AgAl$_{3}$ in No. 221; DFT-PBE; density: 4.625 g/cm³; mean distance to the nearest neighbour: 2.883 Å; lattice constant a: 4.077 Å; shortest distance from Ag to another atom: 2.883 Å